First-principles data

DFT-r2SCAN run on rhombohedral BiCd₂GaO₆ (No. 146) finished: calculated band gap = 0.48 eV
DFT-HSE06 run on orthorhombic SrCaMgAs₂ (No. 36) finished: calculated band gap = 1.54 eV
r2SCAN+rVV10 run on tetragonal Zr₃Bi₂H₄ (No. 139) finished: calculated band gap = 0.00 eV
DFT-r2SCAN run on tetragonal ThScGe (No. 139) finished: calculated band gap = 0.00 eV
r2SCAN+rVV10 run on CsBaInSe3 (Cmcm) finished: calculated band gap = 1.43 eV
DD-r2SCANH with spin-orbit coupling run on monoclinic BaW₂S₇ (No. 5) finished: calculated band gap = 3.04 eV
an optimally tuned hybrid with spin-orbit coupling run on cubic Ac₂Sn₂O₇ (No. 227) finished: calculated band gap = 4.42 eV
an optimally tuned hybrid with spin-orbit coupling run on rock-salt barium monoxide finished: calculated band gap = 3.97 eV; vs measured: band gap 4.0 eV (rocksalt)
r2SCAN+rVV10 run on monoclinic As2Se3 (P21/c) finished: calculated band gap = 1.50 eV; vs measured: band gap 2.1 eV (crystalline)
DFT-HSE06 run on monoclinic Pb₂TeO₅ (No. 15) finished: calculated band gap = 3.35 eV
DFT-HSE06 run on monoclinic RaBeSe₂ (No. 12) finished: calculated band gap = 3.08 eV
DFT-HSE06 run on gahnite (zinc aluminate) finished: calculated band gap = 5.99 eV
DD-RSH-CAM with spin-orbit coupling run on monoclinic TlBiBrCl₅ (No. 12) finished: calculated band gap = 2.18 eV
DFT-PBE run on cubic VZn₃ (No. 221) finished: calculated band gap = 0.00 eV
DFT-HSE06 run on FeAsP3 (C2/c) finished: calculated band gap = 1.71 eV
r2SCAN+rVV10 run on cubic Cs₂PbCl₆ (cesium hexachloroplumbate(IV)) (No. 225) finished: calculated band gap = 1.59 eV